Q: What does optB88-vdW give for NaO6YZr2 (space group #225) (remark: doubtful: it includes the strain energy of another functional's geometry)?
A: The energy difference ΔE with respect to the Amm2 phase is 179.4 meV per atom.

Q: What does GGA-PBE give for Ba2BiTaO6 (space group R-3) (remark: doubtful: it includes the strain energy of another functional's geometry)?
A: The energy difference ΔE with respect to the Amm2 phase is -104.6 meV per atom.

Task: estimate the CHGNet 0.3.0 (machine-learned potential) result for F3Fe2O (space group #31) (remark: not the ground state).
Answer: energy difference ΔE with respect to the Amm2 phase -6.25 meV per atom

Q: What does GGA-PBEsol give for cubic PbZrO3 (space group Pm-3m) (remark: doubtful: it includes the strain energy of another functional's geometry)?
A: The energy difference ΔE with respect to the Amm2 phase is 45.26 meV per atom.

Q: What does PET-MAD-S 1.6 (machine-learned potential) give for MoRu (space group #166)?
A: The energy difference ΔE with respect to the Amm2 phase is -14.08 meV per atom.

Task: estimate the GGA-PBE result for O6Sr2TiZr (space group #87).
Answer: energy difference ΔE with respect to the Amm2 phase -19.02 meV per atom

Task: estimate the PBE+D3(BJ) result for MgO2Zn (space group #166) (remark: doubtful: it includes the strain energy of another functional's geometry).
Answer: energy difference ΔE with respect to the Amm2 phase 5.79 meV per atom

Q: What does r²SCAN give for CoFe (space group #166) (remark: doubtful: it includes the strain energy of another functional's geometry)?
A: The energy difference ΔE with respect to the Amm2 phase is 147.4 meV per atom.

Task: estimate the GGA-PBE result for BaO6SrZr2 (space group #123).
Answer: energy difference ΔE with respect to the Amm2 phase 0.19 meV per atom

Task: estimate the GGA-PBE result for O6PbSr2Zr (space group #87) (remark: doubtful: it includes the strain energy of another functional's geometry).
Answer: energy difference ΔE with respect to the Amm2 phase -56.15 meV per atom

Q: What does r²SCAN give for cubic barium metatitanate (remark: doubtful: it includes the strain energy of another functional's geometry)?
A: The energy difference ΔE with respect to the Amm2 phase is 4.49 meV per atom.

Q: What does GGA-PBE give for HfO6Pb2Ti (space group #99) (remark: doubtful: it includes the strain energy of another functional's geometry)?
A: The energy difference ΔE with respect to the Amm2 phase is -11.78 meV per atom.

Task: estimate the GGA-PBE result for CuPt (space group #123) (remark: doubtful: it includes the strain energy of another functional's geometry).
Answer: energy difference ΔE with respect to the Amm2 phase -167.9 meV per atom

Q: What does r²SCAN give for HfO6Sr2Ti (space group #225)?
A: The energy difference ΔE with respect to the Amm2 phase is -9.50 meV per atom.

Q: What does PBE+U give for lead zirconate titanate 50/50 (space group #160) (remark: doubtful: it includes the strain energy of another functional's geometry)?
A: The energy difference ΔE with respect to the Amm2 phase is 0.96 meV per atom.

Task: estimate the r²SCAN result for CsCl-type nickel monoaluminide (remark: doubtful: it includes the strain energy of another functional's geometry).
Answer: energy difference ΔE with respect to the Amm2 phase -213.5 meV per atom

Q: What does rSCAN give for Pb2SSe (space group #123) (remark: doubtful: it includes the strain energy of another functional's geometry)?
A: The energy difference ΔE with respect to the Amm2 phase is -37.03 meV per atom.

Q: What does MACE-MPA-0 (machine-learned potential) give for rubidium tantalate (space group #160)?
A: The energy difference ΔE with respect to the Amm2 phase is -0.02 meV per atom.

Task: estimate the PBE+rVV10L result for CuAu-I ordered As2GaIn (space group #115) (remark: doubtful: it includes the strain energy of another functional's geometry).
Answer: energy difference ΔE with respect to the Amm2 phase 3.18 meV per atom

Task: estimate the MACE-MPA-0 (machine-learned potential) result for rhombohedral potassium metaniobate.
Answer: energy difference ΔE with respect to the Amm2 phase -0.01 meV per atom

Q: What does DFT-LDA give for BaO6PbZr2 (space group #123)?
A: The energy difference ΔE with respect to the Amm2 phase is 17.96 meV per atom.

Q: What does TPSS give for AlKO6Zr2 (space group #38) (initial symmetry: Cm (No. 8)) (remark: doubtful: it includes the strain energy of another functional's geometry)?
A: The energy difference ΔE with respect to the Amm2 phase is 0.01 meV per atom.

Q: What does PET-OMat-S (machine-learned potential) give for SrTiO3 (space group P4mm)?
A: The energy difference ΔE with respect to the Amm2 phase is 0.73 meV per atom.

Q: What does SCAN give for O6Sn2TiZr (space group #99) (remark: doubtful: it includes the strain energy of another functional's geometry)?
A: The energy difference ΔE with respect to the Amm2 phase is -12.04 meV per atom.